According to r2SCAN, a carbon–aluminum defect pair (C_i–Al_Si) in Si (elemental silicon) (remark: Al_Si–C_i can rearrange into a lower defect) has an E(1−/0) - E_VBM of 0.58 eV. According to r2SCAN, a (011)-oriented surface of CrN (chromium(III) nitride) [Immm] (half a plane of Cr termination above N) has a μ_loc (topmost Cr atoms) of 1.94 μ_B.